Calculated properties

crystal & symmetry & case & method & remark & result & measured \\
\hline
PbSnBa$_2$O$_6$ & P4/mmm, No. 123 & - & DFT-PBEsol & - & bulk modulus B$_0$ 128 GPa & - \\
AuTlS2 & P3m1 & - & PBE+D3(BJ) & - & mean atomic volume 25.3 Å³ per atom & - \\
ordered Hf$_{0.4}$Ti$_{0.6}$N & I4/mmm, No. 139 & - & DFT-PBE & - & mean atomic volume 10.6 Å³ per atom & - \\
Ba2TaIrO6 & P4/mmm & +3% biaxial strain in the (001) plane & DFT-r2SCAN & - & mean atomic volume 14.2 Å³ per atom & - \\
ordered Si$_{0.5}$Ge$_{0.4}$Sn$_{0.1}$ & R3m, No. 160 & - & PET-OMAD-S (machine-learned potential) & - & shear modulus (VRH average) 36.96 GPa; VRH Young's modulus 94.51 GPa; single-crystal elastic constant C11 126.8 GPa; single-crystal elastic constant C12 46.59 GPa; single-crystal elastic constant C13 39.09 GPa; single-crystal elastic constant C33 137.4 GPa & - \\
Ti$_2$P$_2$As$_3$Cl$_3$ & Cm, No. 8 & - & DFT-r2SCAN & - & density of electronic states g(E) within roughly 0.2 eV on either side of the Fermi level 0.496 states/eV per atom & - \\
TiSiO4 & Cmmm & +1.6% biaxial strain in the (010) plane & DFT-PBE & doubtful & frequency of the lowest Γ-point optical mode (negative values denote imaginary frequencies) -137.6 cm⁻¹ & - \\
Pt$_3$FeNb$_2$ & R$\bar{3}$m, No. 166 & at the lattice parameters of Hf$_2$FePt$_3$ & DFT-PBEsol & - & density of electronic states g(E) within roughly 0.2 eV on either side of the Fermi level 1.338 states/eV per atom; DOS spin polarization near E$_F$ -12.39 %; max. atomic spin moment m$_s$ 2.607 μ_B & - \\
Hf3SiCN3 & P4mm & - & DFT-PBE & - & density of electronic states g(E) within roughly 0.2 eV on either side of the Fermi level 0.254 states/eV per atom & - \\
Ga2SbAs & Pmm2 & +1% biaxial strain in the (001) plane & DFT-PBE & - & cell length a 4.280 Å; length of lattice vector b 12.88 Å; unit-cell edge length c 5.902 Å; mass per unit volume 5.147 g/cm3; nearest-neighbor distance averaged over all atoms 2.559 Å; shortest center-to-vertex distance in the Ga coordination polyhedron 2.508 Å & - \\
CoSe & P6$_3$/mmc, No. 194 & - & DFT-PBE & without LO-TO splitting & highest-frequency Γ mode without LO–TO splitting 222 cm⁻¹ & - \\
Ga$_2$ScN$_3$ & P3m1, No. 156 & at the lattice parameters of ScIn$_2$N$_3$ & DFT-HSE06 & - & calculated E$_g$^dir 1.888 eV & - \\
Ga$_3$As$_2$Sb & P3m1, No. 156 & at the lattice parameters of In$_3$As$_2$Sb & DFT-PBEsol & - & bulk modulus B$_0$ 19 GPa & - \\
cubic perovskite SrNbO3 & Pm-3m & - & SevenNet-l3i5 (machine-learned potential) & - & ΔE$_f$ -2.76 eV/atom & - \\
ordered Ga$_{0.75}$Al$_{0.25}$As & Amm2, No. 38 & ε_[001] = -3%, uniaxial & DFT-PBEsol & - & calculated E$_g$^dir 0.377 eV & Ga0.75Al0.25As (alloy, F-43m): band gap 1.81 eV (film, 300 K, direct, reflectivity) \\
NbZrSi2O8 & I-4m2 & - & DFT-PBEsol & - & density of electronic states g(E) within roughly 0.4 eV on either side of the Fermi level 0.240 states/eV per atom & - \\